Computed values

| Crystal | Space group | Case | Theory | Remark | Defect formation energy [eV] |
|---|---|---|---|---|---|
| BaCuAsS4 | I-4 | neutral S interstitial, 28-atom cell, from the pure elements | r2SCAN | - | -0.09 |
| B7P4AsSb2 | Cm | neutral B vacancy (site 7 of 7), 42-atom cell, from the pure elements | PBEsol | - | 1.73 |
| Cs2SeF2Cl4 | I4/mmm | point defect Cl_i^{0}, pure-element reservoirs, 36-atom supercell | TM | doubtful: it includes the strain energy of another functional's geometry | 0.86 |
| Ti3CoPd2 | P4/mmm | point defect v_Co^{0}, pure-element reservoirs, 24-atom supercell | PBEsol | - | 1.81 |
| CrZrCN | R3m | point defect v_Zr^{0}, pure-element reservoirs, 28-atom supercell | HSE06 | not the ground state; doubtful: it includes the strain energy of another functional's geometry | 8.40 |
| CsMgTlF4 | I4mm | neutral Tl-on-Cs antisite, 35-atom cell, from the pure elements | HSE06 | doubtful: it includes the strain energy of another functional's geometry | 2.02 |
| SnSiGe2 | Cm | neutral Ge-on-Si antisite (site 2 of 4), 32-atom cell, from the pure elements | SG4 | doubtful: it includes the strain energy of another functional's geometry | -0.08 |
| Ga8PAs4Sb3 | Cm | point defect v_As^{0} (site 4 of 4), pure-element reservoirs, 32-atom supercell | HSE06 | doubtful: it includes the strain energy of another functional's geometry | 3.28 |
| NiCu5Al4 | Cm | point defect v_Cu^{0} (next to 6 Al, 4 Cu and 2 Ni), pure-element reservoirs, 30-atom supercell | PBEsol | - | 0.99 |
| CdZn5S4Te2 | P3m1 | point defect v_Zn^{0} (site 5 of 5), pure-element reservoirs, 36-atom supercell | r2SCAN | - | 3.87 |
| Pd7Au6Sn3 | P4/mmm | point defect Au_Sn^{0} (next to 4 Au and 8 Pd), pure-element reservoirs, 32-atom supercell | MACE-MPA-0 (machine-learned potential) | - | 1.00 |
| ScTiMn4 | F-43m | point defect Ti_Sc^{0}, pure-element reservoirs, 24-atom supercell | PBEsol | - | -0.45 |